{"formula": "cubic AlSb (aluminum antimonide)", "sg": "F-43m, No. 216", "case": "Mo dopant on an Al site, 1-in-16 replacement", "xc": "hybrid DFT (HSE06)", "remark": "doubtful", "calculated widest gap near the Fermi level [eV]": 0.850, "calculated gap between filled and empty levels [eV]": 0.850, "measured": "undoped AlSb (sphalerite, F-43m): band gap = 1.6 eV (298 K)"}
{"formula": "cubic scandium manganese oxide Sc2Mn2O7", "sg": "Fd-3m, No. 227", "case": "Bi dopant on a Mn site, 1-in-8 replacement", "xc": "PBEsol+U", "calculated widest gap near the Fermi level [eV]": 0.793, "calculated gap between filled and empty levels [eV]": 0.000}
{"formula": "orthorhombic Sc3As2S", "sg": "Immm, No. 71", "case": "(010) facet, 10.7 Å thick", "xc": "DFT (PBEsol)", "surface energy [J/m²]": 0.71}
{"formula": "Pb3Cd2S5", "sg": "C2/m", "case": "neutral S vacancy (site 2 of 3), 30-atom cell, from the pure elements", "xc": "DFT (PBEsol)", "formation energy [eV]": 2.23}
{"formula": "tetragonal IrAl3 intermetallic", "sg": "P42/mnm, No. 136", "case": "Fe dopant on an Ir site, 1-in-8 replacement", "xc": "SevenNet-l3i5+D3(BJ) (machine-learned potential)", "substitution energy [eV]": 0.55}
{"formula": "cubic LiZrRhSn intermetallic", "sg": "F-43m, No. 216", "case": "Co dopant on a Rh site, 1-in-8 replacement", "xc": "DFT (PBEsol)", "substitution energy [eV]": 1.06}
{"formula": "monoclinic PdCu4 intermetallic", "sg": "C2/m, No. 12", "case": "Ni dopant on a Pd site, 1-in-6 replacement", "xc": "r²SCAN+rVV10", "substitution energy [eV]": 0.53}
{"formula": "orthorhombic Cs2Ga3 intermetallic", "sg": "Fmmm, No. 69", "case": "neutral vacant Ga site (4-fold site), 30-atom host supercell", "xc": "DFT (r2SCAN)", "remark": "doubtful: the moment doesn't fit the electron count, so bands are partly filled on this k-mesh", "net spin moment of the cell [μB]": 0.778, "largest spin moment on one atom [μB]": 0.096}
{"formula": "rhombohedral yttrium cobalt nickel oxide Y2CoNiO6", "sg": "R-3, No. 148", "case": "Mg dopant on a Ni site, 1-in-4 replacement", "xc": "DFT (r2SCAN)", "net spin moment of the cell [μB]": 9.999, "largest spin moment on one atom [μB]": 1.506}
{"formula": "Ti2Mn2Ir2ZnAl", "sg": "P-4m2", "xc": "r²SCAN+rVV10", "remark": "doubtful", "density of states within about 0.4 eV of the Fermi level [states/eV per atom]": 0.727, "spin polarisation near the Fermi level [%]": -26.88, "largest spin moment on one atom [μB]": 3.664}
{"formula": "tetragonal lanthanum nickel manganese germanide La2Ni3MnGe4", "sg": "P-4m2, No. 115", "xc": "DFT (PBEsol)", "density of states within about 0.4 eV of the Fermi level [states/eV per atom]": 0.627, "spin polarisation near the Fermi level [%]": 4.78, "largest spin moment on one atom [μB]": 2.853}
{"formula": "tetragonal Bi2YbO4I", "sg": "P4/mmm, No. 123", "xc": "DFT (PBEsol)", "density of states within about 0.4 eV of the Fermi level [states/eV per atom]": 0.472}
{"formula": "tetragonal LaIrAuGa2 intermetallic", "sg": "P4/nmm, No. 129", "case": "(100) facet, 6.4 Å thick", "xc": "v2-sregTM", "density of states within about 0.2 eV of the Fermi level [states/eV per atom]": 0.584}
{"formula": "AlGa3PSb3", "case": "(11-20) slab, film thickness ~8 Å, plane indexed on the ordered lattice, As replacing the outermost Sb atoms", "xc": "DFT (PBEsol)", "electron affinity [eV]": 4.04}
{"formula": "rhombohedral W3Mo3RuIr intermetallic", "sg": "R3, No. 146", "case": "Pt dopant on an Ir site, 1-in-4 replacement", "xc": "DFT (PBEsol)", "substitution energy [eV]": 0.09}
{"formula": "hexagonal Au3Zn intermetallic", "sg": "P-6m2, No. 187", "case": "(11-20) facet, 7.3 Å thick", "xc": "HSEsol", "remark": "doubtful: it includes the strain energy of another functional's geometry", "surface energy [J/m²]": 1.14}
{"formula": "BeAg2SiSe4", "sg": "I-4", "xc": "hybrid DFT (HSE06)", "calculated widest gap near the Fermi level [eV]": 2.444, "calculated gap between filled and empty levels [eV]": 2.444}
{"formula": "Hf5Ge3", "sg": "P63/mcm", "case": "La substituting for Hf (8-fold site), 1 in 20", "xc": "r²SCAN+D3(BJ)-ATM+SOC", "remark": "doubtful", "substitution energy [eV]": 2.26}
{"formula": "tetragonal NbCuIn2 intermetallic", "sg": "P4/mmm, No. 123", "case": "Mo dopant on a Nb site, 1-in-8 replacement", "xc": "hybrid DFT (HSE06)", "density of states within about 0.4 eV of the Fermi level [states/eV per atom]": 0.218}
{"formula": "Pt8In2P", "sg": "P4/mmm", "xc": "hybrid DFT (HSE06)", "density of states within about 0.4 eV of the Fermi level [states/eV per atom]": 0.371}
{"formula": "In3SbTe2", "sg": "Immm", "case": "(100) surface, 6.5 Å film", "xc": "SCAN+rVV10", "density of states within about 0.2 eV of the Fermi level [states/eV per atom]": 0.527}
{"formula": "monoclinic BiPt4Sb3Se4", "sg": "Cm, No. 8", "xc": "DFT (PBEsol)", "remark": "doubtful: the average over energy may be far from the value at the Fermi level itself, and can even change the other way", "density of states within about 0.4 eV of the Fermi level [states/eV per atom]": 0.424}
{"formula": "monoclinic tantalum molybdenum oxide Ta2MoO6", "sg": "C2/m, No. 12", "xc": "DFT (r2SCAN)", "magnetic moment [μB per atom]": 0.38}
{"formula": "Y2Pd2In intermetallic", "case": "(100) slab, ~8 Å thick, outermost Pd replaced by Ge", "xc": "vdW-DF2", "calculated band gap [eV]": 0.00}